Computed values

formula; space group; theory; incompressibility [GPa]
RaSr3S4; Cmmm; GAM; 44
Ti₂CoPd; Cmmm, orthorhombic; EAM (force field); 136